{"formula": "La3Pt2Cu2Ge4", "sg": "Immm", "case": "neutral lanthanum vacancy (V_{La}) (14-fold site), simulation box of 33 atoms", "xc": "DFT (PBEsol)", "electronic density of states near the Fermi level (within about 0.4 eV) [states/eV per atom]": 0.646}
{"formula": "VPt8", "sg": "I4/mmm", "xc": "DFT (PBEsol)", "electronic density of states near the Fermi level (within about 0.4 eV) [states/eV per atom]": 1.017}
{"formula": "Ta2WVS8", "sg": "P-6m2", "case": "bromine at the sulfur position (Br_{S}) (site 4 of 4), 1/24 substitution", "xc": "r²SCAN+D3(BJ)", "electronic density of states near the Fermi level (within about 0.4 eV) [states/eV per atom]": 0.418, "DOS spin polarization near E_F [%]": -10.60, "largest local magnetic moment (spin contribution) [Bohr magnetons]": 1.014}
{"formula": "SrMg4AgZn2", "sg": "R-3m", "case": "neutral native zinc interstitial (Zn_{i}), simulation box of 32 atoms", "xc": "hybrid DFT (HSE06)", "electronic density of states near the Fermi level (within about 0.4 eV) [states/eV per atom]": 0.356}
{"formula": "Ti4V3C3N4", "sg": "R3m", "case": "tin at the titanium position (Sn_{Ti}) (site 1 of 4), 8.33% Sn doping", "xc": "DFT (PBEsol)", "remark": "doubtful: the cell isn't fully relaxed", "electronic density of states near the Fermi level (within about 0.4 eV) [states/eV per atom]": 0.447}
{"formula": "Sr2PdAg", "sg": "P4/mmm", "case": "potassium at the strontium position (K_{Sr}), 1/16 substitution", "xc": "r²SCAN+SOC", "electronic density of states near the Fermi level (within about 0.4 eV) [states/eV per atom]": 0.428}
{"formula": "ordered Sn0.125Ge0.75Si0.125", "sg": "Cm", "case": "neutral germanium vacancy (V_{Ge}) (site 5 of 12), simulation box of 32 atoms", "xc": "GFN1-xTB (tight binding)", "electronic density of states near the Fermi level (within about 0.4 eV) [states/eV per atom]": 0.280}
{"formula": "Sc2Ni5Cu5", "sg": "Pmmm", "case": "lanthanum at the scandium position (La_{Sc}) (next to 10 Cu and 8 Ni), 1/4 substitution", "xc": "hybrid DFT (HSE06)", "electronic density of states near the Fermi level (within about 0.4 eV) [states/eV per atom]": 0.379}
{"formula": "ScIn2Hf4N7", "sg": "C2/m", "xc": "DFT (PBEsol)", "electronic density of states near the Fermi level (within about 0.4 eV) [states/eV per atom]": 0.172}
{"formula": "Sr2Cu4SnGe3", "sg": "P-4m2", "case": "neutral Sr vacancy, 30-atom cell", "xc": "DFT (PBEsol)", "electronic density of states near the Fermi level (within about 0.4 eV) [states/eV per atom]": 0.443}
{"formula": "HfPd2In", "sg": "P4/mmm", "case": "lead at the indium position (Pb_{In}), 1 in every 8, with +1.6% equibiaxial strain parallel to (001) in the ordered crystal's frame", "xc": "SOGGA11", "electronic density of states near the Fermi level (within about 0.4 eV) [states/eV per atom]": 0.481}
{"formula": "Nb2CrMo3", "sg": "R-3m", "xc": "DFT (PBEsol)", "electronic density of states near the Fermi level (within about 0.4 eV) [states/eV per atom]": 1.107, "highest Γ-point phonon frequency of the simulation cell [cm^-1]": 375.4, "excess enthalpy over a mechanical mixture of Fd-3m NbCr2 and Fd-3m NbMo2 [meV per atom]": 17.40}
{"formula": "NbWSi3C5", "sg": "P3m1", "xc": "DFT (LDA)", "electronic density of states near the Fermi level (within about 0.4 eV) [states/eV per atom]": 0.308}
{"formula": "Y2InN", "sg": "R-3m", "case": "carbon at the nitrogen position (C_{N}), 1/7 substitution", "xc": "OFR2", "electronic density of states near the Fermi level (within about 0.4 eV) [states/eV per atom]": 0.520}
{"formula": "Hf4FeGa", "sg": "P4/mcc", "xc": "DFT (PBEsol)", "electronic density of states near the Fermi level (within about 0.4 eV) [states/eV per atom]": 1.152, "G_H [GPa]": 39.32, "E_VRH [GPa]": 105.8, "elastic modulus C11 [GPa]": 187.5, "elastic modulus C12 [GPa]": 119.3, "elastic modulus C13 [GPa]": 79.03}
{"formula": "Sc5Si3", "sg": "P63/mcm", "case": "Gd substituting for Sc (8-fold site), 1 in 20", "xc": "HISS", "electronic density of states near the Fermi level (within about 0.4 eV) [states/eV per atom]": 0.384, "DOS spin polarization near E_F [%]": 10.65, "total magnetic moment per cell [Bohr magnetons]": 9.267, "largest local magnetic moment (spin contribution) [Bohr magnetons]": 7.258}
{"formula": "Cd2Ge2PBi2As", "sg": "C2", "xc": "DFT (r2SCAN)", "electronic density of states near the Fermi level (within about 0.4 eV) [states/eV per atom]": 0.083}
{"formula": "HfZrMoIr", "sg": "F-43m", "xc": "r²SCAN+SOC", "electronic density of states near the Fermi level (within about 0.4 eV) [states/eV per atom]": 0.749}
{"formula": "NiAu2Zn", "sg": "P4/mmm", "case": "neutral gold-on-nickel antisite (Au_{Ni}), simulation box of 32 atoms", "xc": "DFT (r2SCAN)", "electronic density of states near the Fermi level (within about 0.4 eV) [states/eV per atom]": 0.315}
{"formula": "LuAgSn", "sg": "P-62m", "case": "gold at the silver position (Au_{Ag}), 11.1% Au doping", "xc": "hybrid DFT (HSE06)", "electronic density of states near the Fermi level (within about 0.4 eV) [states/eV per atom]": 0.124}
{"formula": "WMoCuAl9", "sg": "P312", "case": "Ga substituting for Al (site 4 of 4), 1 in 27", "xc": "optB88-vdW", "electronic density of states near the Fermi level (within about 0.4 eV) [states/eV per atom]": 0.471}
{"formula": "TaMo7Ga4C4", "sg": "Aem2", "case": "far configuration", "xc": "r²SCAN-L", "electronic density of states near the Fermi level (within about 0.4 eV) [states/eV per atom]": 0.585}
{"formula": "HfZrPtSe6", "sg": "P3m1", "case": "phosphorus at the selenium position (P_{Se}) (site 6 of 6), 1/24 substitution", "xc": "rVV10", "electronic density of states near the Fermi level (within about 0.4 eV) [states/eV per atom]": 0.226}
{"formula": "Hf4SiC2", "sg": "P21/m", "xc": "DFT (PBEsol)", "electronic density of states near the Fermi level (within about 0.4 eV) [states/eV per atom]": 0.405}